Calculated properties

According to GW (G0W0@HSE06), Ag2HgBr2I2 [P2, monoclinic] has a calculated largest spacing between adjacent energy levels near the Fermi level of 2.613 eV and a calculated energy separation between the highest filled and lowest empty states of 2.613 eV. According to r2SCAN+SOC, strontium at the barium position (Sr_Ba) (next to 6 Ba, 3 Pt and 4 Si) in Ba2PtSi [Amm2, orthorhombic] (1-in-16 replacement) has an electronic density of states near the Fermi level (within about 0.4 eV) of 0.569 states/eV per atom. According to SevenNet-l3i5 (machine-learned potential), the (110) surface of VPd [Pnma] (3.9 Å film) has a surface energy per unit area of 1.56 J m-2. According to PBEsol, a (1 1 0)-oriented surface of VWGe4 [C2/m, monoclinic] (12.2 Å thin film) has a workfunction of 4.87 eV. According to vdW-DF3-opt1, a (1 1 0)-oriented surface of RbKAuAs [Ama2, orthorhombic] (7.3 Å thin film) has a calculated energy gap of 0.00 eV. At the vdW-DF3-opt2 level, the (001) surface of Nb5In2 [C2/m] (14.7 Å film) shows a workfunction of 4.10 eV. At the r2SCAN level, neutral silver on the palladium site (Ag_Pd) (next to 6 Ag and 6 Pd) in Pd5Ag4 [I4/mmm, tetragonal] (27-site supercell) shows an average outward displacement of the defect's nearest neighbors of 0.010 Å and a displacement d_max of the most displaced host atom of 0.015 Å. According to PET-OMat-S (machine-learned potential), Zr3TiFe4H4 [Fmm2, orthorhombic] has a formation energy from the elements of -0.27 eV/atom.